Simulation summary

Within HSE, ordered LaSe₁.₅S₀.₅ [Imm2] is found to have a mixing enthalpy with respect to Immm LaSe₂ and Immm LaS₂ of 27.18 meV atom⁻¹.